Simulation summary

According to r2SCAN+D3(BJ), SnBr₃ in R-3 has a volume of 39.5 Å³ per atom.